crystal  case  functional  remark  result
cubic palladium(100) on orthorhombic antimony selenide (100)  -  r²SCAN+rVV10 with HSE06 band edges  this method failed a lab check: a barrier's change between two metals on one substrate  electron barrier 1.04 eV; hole barrier 0.30 eV
monolayer PbI2 on Ag(100)  -  r²SCAN+rVV10  -  unrelaxed work of separation 0.399 J/m²; spacing 2.957 Å; work function of the contact 4.310 eV; change of vacuum level on adding the sheet -0.456 eV
tetragonal MnIr(110)/orthorhombic cadmium diphosphide (100)  -  r²SCAN+rVV10  this method failed a lab check: work of separation  work of separation 2.57 J/m²
rhombohedral KHoS2(10-14)/hexagonal indium nitride (10-10) heterostructure  -  r²SCAN+rVV10 with HSE06 band edges  4f levels left out  valence offset (film less substrate) -0.13 eV; conduction offset (film less substrate) 2.37 eV
cubic titanium nitride (100)/tetragonal iron platinum (001)  -  r²SCAN+rVV10  -  work of separation 2.58 J/m²; shortest distance across 1.94 Å; contact potential -1.70 eV
tetragonal cadmium tin phosphide (110)/rhombohedral RbNdSe2(10-11) heterostructure  -  r²SCAN+rVV10 with HSE06 band edges  4f levels left out  valence offset (film less substrate) 0.89 eV; conduction offset (film less substrate) -0.42 eV
I4/m Hf5Te4(100) on C2/c GdNbO4(010)  -  r²SCAN+rVV10  this method failed a lab check: work of separation  work of separation 0.51 J/m²
Bi-doped MoSi2(110)/Si(111) interface (Bi on Si site)  1.95×10¹⁴ per cm²  DFT-HSE06  a lone dopant may differ; an idealized interface; the same calculation in r2SCAN failed its lab check  shift of the electron barrier (doped less clean) -0.16 eV
R-3c LaAlO3(01-12) on Im-3m Nb(100), which rearranged  -  r²SCAN+rVV10  this method missed its lab check  electronic permittivity of the film along the normal 4.43
F-43m GaP(110) on I-42d CuInS2(110)  -  r²SCAN+rVV10  -  valence offset (film less substrate) -0.34 eV
trivanadium silicide/silicon(001) Schottky junction, with interfacial Ga  -  DFT-r2SCAN  -  interface energy 1.12 J/m²
cubic iridium(110) on orthorhombic LaAsTe(001)  -  r²SCAN+rVV10 with HSE06 band edges  this method failed a lab check: a barrier's change between two metals on one substrate  electron barrier -0.14 eV; hole barrier 0.59 eV
film of aluminum(111) on niobium monoboride (010)  -  r²SCAN+rVV10  -  spacing 2.03 Å
cubic lanthanum aluminate (110)/monoclinic vanadium tetrasulfide (010) heterostructure  -  r²SCAN+rVV10 with HSE06 band edges  -  valence offset (film less substrate) -2.08 eV; conduction offset (film less substrate) 1.23 eV
Lu on amorphous HfO2  -  DFT-r2SCAN  a learned potential made the glass; this method failed a lab check: effective work function on HfO₂  effective work function 3.355 eV
cubic aluminum antimonide (110)/cubic copper(I) iodide (110) heterostructure  -  r²SCAN+rVV10  not checked against measurements  valence offset (film less substrate) 0.21 eV; conduction offset (film less substrate) -0.07 eV
Si impurity at the In site of the TiN(001)/InP(001) heterointerface  1.43×10¹⁴ per cm²  DFT-HSE06  the Fermi level reaches a band edge; an idealized interface; the same calculation in r2SCAN failed its lab check on Si and Ge  electron barrier -0.49 eV; hole barrier 1.84 eV
Sc5Si3 on Si(001), with segregated Hf  -  DFT-r2SCAN  -  interface energy 0.63 J/m²
Rh3Ru gate on amorphous hafnium oxide  -  r²SCAN with HSE06 band edges  a learned potential made the glass; doubtful  hole barrier 3.35 eV
largely disordered La3Ru on amorphous HfO2 with 4.5 O/nm² between them  -  r²SCAN with HSE06 band edges  a learned potential made the glass; doubtful  hole barrier 4.706 eV
cubic lanthanum hexaboride (111)/tetragonal InGaAs2(100) [zincblende (110)]  -  r²SCAN+rVV10  -  shortest distance across 2.07 Å; interface dipole -0.75 eV
P63/mmc Ru(10-11) on P21/c TaON(100)  -  r²SCAN+rVV10  this method failed a lab check: work of separation  work of separation 1.96 J/m²
P42/mnm IrO2(100) on Fm-3m CeO2(110)  -  r²SCAN+rVV10  this method failed a lab check: work of separation  work of separation 1.51 J/m²
InAlN (6.25% In)/AlGaN (31.25% Al) heterojunction grown on AlN(10−10)  -  HSE06 + SOC  this method failed a lab check: barrier for holes  hole barrier from the first layer into the second -0.472 eV
cubic magnesium sulfide (100)/orthorhombic iron diphosphide (101) heterostructure  -  r²SCAN+rVV10 with HSE06 band edges  -  valence offset (film less substrate) -1.24 eV; conduction offset (film less substrate) 0.98 eV
Sr3Ti on amorphous ZrO2  -  DFT-r2SCAN  a learned potential made the glass; this method failed a lab check: effective work function on HfO₂  effective work function 3.554 eV
hexagonal yttrium indium oxide (10-10)/hexagonal gadolinium indate (10-10)  -  r²SCAN+rVV10  -  work of separation 2.87 J/m²; shortest distance across 2.12 Å; interface dipole 0.06 eV
film of iridium(001) on tetragonal zirconia-type hafnium oxide (101)  -  r²SCAN+rVV10 with HSE06 band edges  -  electron barrier 3.13 eV
tetragonal bismuth oxyselenide (103)/tetragonal AlInP2(100) [zincblende (110)]  -  r²SCAN+rVV10  -  work of separation 1.29 J/m²; shortest distance across 1.73 Å; interface dipole -0.73 eV
orthorhombic palladium monosilicide (111)/tetragonal trinickel phosphide (101)  -  r²SCAN+rVV10  -  work of separation 3.36 J/m²; shortest distance across 2.18 Å; contact potential -0.14 eV
F as an interstitial at the interface of C54-TiSi2(010) on Si(001)  1.35×10¹⁴ per cm²  DFT-HSE06  another sort of site lies lower; the contact is strongly strained; an idealized interface; the same calculation in r2SCAN failed its lab check  segregation energy (from the interior of Si) -1.50 eV; segregation energy (from the interior of C54-TiSi2) -2.28 eV; partition energy (inside C54-TiSi2 less inside Si) 0.78 eV
gallium antimonide/InAsSb (50% Sb) heterojunction grown on InAs0.5Sb0.5(001)  -  HSE06 + SOC  -  hole barrier from the first layer into the second 0.321 eV; computed first layer's gap 0.142 eV